Computed values

According to PBEsol on r²SCAN+rVV10 geometries, a free-standing (010) film of 6 cation layers cut from polar orthorhombic (Pca21) Hf0.5Zr0.5O2 (polar axis c, Hf and Zr in alternate planes, with 2 H2O taken up on each face per 27 Å² cell) (remark: not checked against measurements) has an energy relative to the bulk monoclinic (P21/c) phase and free H2O at 0 K of 3.6 meV per cation.